DFT results

Formula	Space group	Case	Functional	Result	experimental value
KRhSe2	R-3m	on the lattice of RbRhSe2	HSE06 hybrid DFT	theoretical lowest direct bandgap 1.939 eV	-
CdZn4SSe4	R3m, No. 160	-	HSE06 hybrid DFT	theoretical lowest direct bandgap 1.859 eV; hole effective mass (harmonic mean over directions) 0.423 mₑ	-
Rb3SbTe3	R3m, No. 160	keeping the Cs3SbTe3 lattice	GW (G0W0@r2SCAN)	theoretical lowest direct bandgap 2.395 eV	-
alpha-quartz GeO2	P3121, No. 152	[1-100] axis strained uniaxially by -0.8%	HSE06 hybrid DFT	theoretical lowest direct bandgap 5.528 eV	unstrained GeO2 (hexagonal, quartz type, P3121): band gap = 6.6 eV